We ran r2SCAN on Hf2Sn [Fmmm] and found that its lattice constant a is 5.180 Å, its lattice constant b is 5.179 Å, its lattice constant c is 9.692 Å, its density is 12.15 g/cm³, its mean distance to the nearest neighbour is 3.039 Å and its mean distance from Hf to its 14 nearest neighbours is 3.254 Å.